- ZrTaMo₂ (space group Fm-3m): r2SCAN meta-GGA ΔE_f -0.03 eV atom⁻¹
- BaSr₃Pd (space group Pm-3m): PET-OMAD-S (machine-learned potential) ΔE_f -0.25 eV atom⁻¹
- Fe₅In (space group P-3m1): MS2 (remark: doubtful: it includes the strain energy of another functional's geometry) ΔE_f 0.06 eV atom⁻¹
- LiTi₂IO₆ (space group R3): r2SCAN+rVV10 ΔE_f -2.26 eV atom⁻¹
- ordered Mg₀.₄Zn₀.₆O (space group R3m): r2SCAN+D3(BJ) (remark: doubtful: it includes the strain energy of another functional's geometry) ΔE_f -2.13 eV atom⁻¹
- Ba2Au3Si (space group Pmm2): HSE06 hybrid DFT ΔE_f -0.63 eV atom⁻¹
- ordered Ga₀.₈₇₅Al₀.₁₂₅ (space group Fm-3m): LAK ΔE_f 0.19 eV atom⁻¹
- CrRe₃Fe₂Al₂ (space group Fmmm): SevenNet-0 (machine-learned potential) (remark: doubtful: it relaxed to a cell whose proportions differ from the given one's by over 8%) ΔE_f -0.13 eV atom⁻¹
- Sr2ZnTeO6 (space group C2/m): r2SCAN meta-GGA ΔE_f -2.23 eV atom⁻¹
- Mo2RuNi (space group P4/mmm): BLYP ΔE_f -0.03 eV atom⁻¹
- NbW (space group Pmm2): MS-PBEl (remark: doubtful: it includes the strain energy of another functional's geometry) ΔE_f 0.11 eV atom⁻¹
- tin sesquisulfide (space group R-3m): HSE06 hybrid DFT (remark: doubtful: it includes the strain energy of another functional's geometry) ΔE_f -0.33 eV atom⁻¹; vs experimental value: Sn2S3 (Pnma): formation enthalpy = -63 kcal/mol, or -0.546 eV/atom (298 K)